Calculated properties

Formula, Space group, Method, Remark, Calculated band gap Eg [eV]
Hf2FePdBi2, I-42d, DFT-r2SCAN, -, 0.73
LiPbInCl6, P-31c, DFT-HSE06, -, 4.11
Pb8MnFe2F24, P2_1/c, r²SCAN+U, -, 1.78
Na2Ce2US6, C2/m, DFT-HSE06, -, 2.67
Ag4Ge2Te5, R-3m, DFT-HSE06, -, 0.00
BaCuO2(O2), P-1, DFT-HSE06, -, 2.58
Bi2Si3O9, P6_3/m, GW (G₀W₀@r²SCAN), -, 6.15
Pd5IrSe12, C2/m, r²SCAN+rVV10, -, 0.00
PbHCl3, P-1, DFT-HSE06, -, 4.71
Sr2ZnUO6, P21/c, DFT-HSE06, -, 3.66
K2MnSnI6, R-3, DFT-HSE06, -, 2.60
GeNb3S6, P6_3/mcm, DFT-HSE06, -, 0.00
ErHg3, P63/mmc, DFT-r2SCAN, 4f levels left out, 0.00
ScSbTe, Pnma, DFT-HSE06, -, 0.27
C9H8MnO6, P2_1, DFT-HSE06, -, 3.91
TlNiPdF5, Imma, r²SCAN+U, -, 0.69
YVPd6, P4/mmm, DFT-r2SCAN, -, 0.00
Li3GaH6, P21/c, DFT-HSE06, -, 3.43
C4H6O3, P2_1/c, DFT-HSE06, -, 7.84
LuCm(PO4)2, I-4m2, DFT-HSE06, -, 7.03
KIr2GeP, I4mm, DFT-HSE06, -, 0.00
Tl2BrCl, P4/mmm, DFT-HSE06, -, 2.70
MnPtAu2, P4/mmm, DFT-r2SCAN, -, 0.00
La4ZnIn, C2/m, DFT-r2SCAN, -, 0.00
Cs2VSeS2, C2/m, DFT-HSE06, -, 2.04
C14H14CdCl2N2O, P-1, DFT-HSE06, -, 2.73
NaAgCaF4, Imma, DFT-HSE06, -, 4.47
Sr2PtTiO6, I4/m, DFT-HSE06, -, 2.58
CsOsTeO6, Imma, DFT-r2SCAN, -, 0.73
Tl2VI2Br4, Immm, r²SCAN+U+rVV10, -, 0.47
BaPtP2O7, Pnma, DFT-HSE06, -, 2.57
Li2ReH9, Cm, DFT-HSE06, -, 5.76